Calculated properties

At the HSE06 level, polar orthorhombic (Pca21) Hf0.5Zr0.5O2 with Ge on 3.12% of the cation sites and uncompensated vacancies on 3.12% of the O sites (stress-free, one quasi-random Zr16Hf15GeO62 cell, single domain, axis 1 the long one and 3 along the polarization as counted from fluorite) (remark: not checked against measurements) shows a piezoelectric stress constant e33 of -1.29 C/m², a piezoelectric stress constant e31 of -1.84 C/m², a piezoelectric stress constant e32 of -1.68 C/m², a piezoelectric stress constant e15 of -0.30 C/m² and a piezoelectric stress constant e24 of 0.58 C/m².
According to HSE06, La,Ge-codoped polar orthorhombic (Pca2_1) Hf0.5Zr0.5O2 with La on 6.25% and Ge on 3.12% of the cation sites and compensating vacancies on 1.56% of the O sites (cell and ions relaxed to zero stress, single Zr15Hf14La2GeO63 SQS cell, single-domain state, 1 along the long axis, 3 along P measured from the fluorite phase) (remark: not checked against measurements) has a piezoelectric stress constant e33 of -1.13 C/m², a piezoelectric stress constant e31 of -1.71 C/m², a piezoelectric stress constant e32 of -1.30 C/m², a piezoelectric stress constant e15 of -0.21 C/m² and a piezoelectric stress constant e24 of 0.61 C/m².
According to r2SCAN, wurtzite AlN with Si on 8.33% of the cation sites and C on 8.33% of the anion sites (single-domain, fully relaxed Al44Si4C4N44 supercell, one special quasi-random structure) (remark: not checked against measurements) has a piezoelectric stress constant e33 of 1.49 C/m², a piezoelectric stress constant e31 of -0.57 C/m², a piezoelectric stress constant e15 of -0.28 C/m² and a substrate-clamped piezoelectric coefficient (e31,f) of -0.97 C/m².
At the PBEsol level, ZrO2 (polar orthorhombic Pca2₁) doped with Pb on 6.25% of the cation sublattice and charge-balanced by vacancies on 3.12% of O sites (cell and ions relaxed to zero stress, single Zr30Pb2O62 SQS cell, single-domain state, 1 along the long axis, 3 along P measured from the fluorite phase) (remark: not checked against measurements) shows a piezoelectric stress constant e33 of -1.38 C/m², a piezoelectric stress constant e31 of -1.56 C/m², a piezoelectric stress constant e32 of -1.95 C/m², a piezoelectric stress constant e15 of -0.23 C/m² and a piezoelectric stress constant e24 of 0.70 C/m².
At the HSE06 level, boron-doped wurtzite GaN (20.8% of cation sites) (single-domain, fully relaxed Ga38B10N48 supercell, one special quasi-random structure) (remark: not checked against measurements; functionals disagree widely) shows a piezoelectric stress constant e33 of 0.21 C/m².
At the PBEsol level, gadolinium-doped wurtzite AlN (16.7% of cation sites) ((0001) film, equibiaxial strain -3%, one SQS realization (Al40Gd8N48), single polarization domain) (remark: not checked against measurements) shows a piezoelectric stress constant e33 of 1.06 C/m², a piezoelectric stress constant e31 of -0.78 C/m², a piezoelectric stress constant e15 of -0.67 C/m² and a substrate-clamped piezoelectric coefficient (e31,f) of -1.17 C/m².
At the r2SCAN+rVV10 level, HfO2 (polar orthorhombic Pca2₁) doped with Ba on 3.12% of the cation sublattice and charge-balanced by vacancies on 1.56% of O sites (ε_biax = -2%, (111) film, one Hf31BaO63 SQS, monodomain, axes: 1 long, 3 along P (P = 0 in fluorite)) (remark: not checked against measurements) shows a piezoelectric stress constant e33 of -1.92 C/m², a piezoelectric stress constant e31 of -1.27 C/m², a piezoelectric stress constant e32 of -1.78 C/m², a piezoelectric stress constant e15 of -0.15 C/m² and a piezoelectric stress constant e24 of 0.61 C/m².
According to LDA, Hf0.5Zr0.5O2 (Pca2₁) doped with Sn at 6.25% of the cation sublattice (ε_biax = +2%, (001) film, one Hf15Zr15Sn2O64 SQS, monodomain, axes: 1 long, 3 along P (P = 0 in fluorite)) (remark: not checked against measurements) has a piezoelectric stress constant e33 of -2.47 C/m², a piezoelectric stress constant e31 of -2.97 C/m², a piezoelectric stress constant e32 of -2.02 C/m², a piezoelectric stress constant e15 of -0.52 C/m² and a piezoelectric stress constant e24 of 0.49 C/m².
According to r2SCAN+rVV10, (Zn, Hf)-codoped w-AlN with Zn on 16.7% and Hf on 16.7% of cation sites ((0001) film, equibiaxial strain -2%, one SQS realization (Al32Zn8Hf8N48), single polarization domain) (remark: not checked against measurements) has a piezoelectric stress constant e33 of 1.62 C/m², a piezoelectric stress constant e31 of -0.74 C/m², a piezoelectric stress constant e15 of -0.46 C/m² and a substrate-clamped piezoelectric coefficient (e31,f) of -1.40 C/m².
At the r2SCAN level, wurtzite Al0.75Sc0.25N with Gd on 12.5% of the cation sites (stress-free, one quasi-random Al30Sc12Gd6N48 cell, single domain) (remark: not checked against measurements) shows a piezoelectric stress constant e33 of 2.37 C/m², a piezoelectric stress constant e31 of -0.71 C/m², a piezoelectric stress constant e15 of -0.29 C/m² and a substrate-clamped piezoelectric coefficient (e31,f) of -2.09 C/m².
At the r2SCAN+rVV10 level, ZrO2 (polar orthorhombic Pca2₁) doped with Sm on 12.5% of the cation sublattice and charge-balanced by vacancies on 3.12% of O sites (cell and ions relaxed to zero stress, single Zr28Sm4O62 SQS cell, single-domain state, 1 along the long axis, 3 along P measured from the fluorite phase) (remark: not checked against measurements; a more distorted form of the stress-free polar phase is lower) shows a piezoelectric stress constant e33 of -1.02 C/m², a piezoelectric stress constant e31 of 0.07 C/m², a piezoelectric stress constant e32 of -1.06 C/m², a piezoelectric stress constant e15 of 0.04 C/m² and a piezoelectric stress constant e24 of 0.86 C/m².
According to HSE06, polar orthorhombic (Pca21) ZrO2 with Si on 6.25% of the cation sites, with the dopants filling adjacent cation planes in turn, normal to the polar phase's c axis (stress-free, Zr30Si2O64 cell, single domain, axis 1 the long one and 3 along the polarization as counted from fluorite) (remark: not checked against measurements) has a piezoelectric stress constant e33 of -1.47 C/m², a piezoelectric stress constant e31 of -2.14 C/m², a piezoelectric stress constant e32 of -1.95 C/m², a piezoelectric stress constant e15 of -0.39 C/m² and a piezoelectric stress constant e24 of 0.58 C/m².
At the r2SCAN+rVV10 level, wurtzite Al0.75Sc0.25N with Zr on 6.25% of the cation sites and compensating vacancies on 2.08% of the cation sites (stress-free, one quasi-random Al32Sc12Zr3N48 cell, single domain) (remark: not checked against measurements) shows a piezoelectric stress constant e33 of 2.69 C/m², a piezoelectric stress constant e31 of -0.67 C/m², a piezoelectric stress constant e15 of -0.22 C/m² and a substrate-clamped piezoelectric coefficient (e31,f) of -2.22 C/m².
According to r2SCAN+rVV10, yttrium-doped wurtzite Al0.67Sc0.33N (16.7% of cation sites) (single-domain, fully relaxed Al24Sc16Y8N48 supercell, one special quasi-random structure) (remark: not checked against measurements) has a piezoelectric stress constant e33 of 2.94 C/m², a piezoelectric stress constant e31 of -0.83 C/m², a piezoelectric stress constant e15 of -0.24 C/m² and a substrate-clamped piezoelectric coefficient (e31,f) of -3.11 C/m².
According to r2SCAN+rVV10, gallium-doped wurtzite Al0.67Sc0.33N (33.3% of cation sites) (single-domain, fully relaxed Sc16Al16Ga16N48 supercell, one special quasi-random structure) (remark: not checked against measurements) has a piezoelectric stress constant e33 of 2.10 C/m², a piezoelectric stress constant e31 of -0.65 C/m², a piezoelectric stress constant e15 of -0.26 C/m² and a substrate-clamped piezoelectric coefficient (e31,f) of -1.86 C/m².
According to r2SCAN+rVV10, (Zn, Nb)-codoped w-GaN with Zn on 25% and Nb on 12.5% of cation sites (single-domain, fully relaxed Ga30Zn12Nb6N48 supercell, one special quasi-random structure) (remark: not checked against measurements) has a piezoelectric stress constant e33 of 1.08 C/m², a piezoelectric stress constant e31 of -0.39 C/m², a piezoelectric stress constant e15 of -0.22 C/m² and a substrate-clamped piezoelectric coefficient (e31,f) of -0.78 C/m².